Simulation summary

Al3Ga2PSb4 (R3m, no. 160), +3% shear strain between [0001] and [11-20]; r2SCAN; avg. NN distance r_NN: 2.563 Å; shortest P–neighbor distance in the first coordination shell: 2.381 Å; longest P–neighbour distance in the first coordination sphere: 2.555 Å
L10 PtV, +2% biaxial strain in the (001) plane, other dimensions held; PBEsol; lowest optical-branch frequency at the BZ center (negative for an imaginary mode): 161.2 cm-1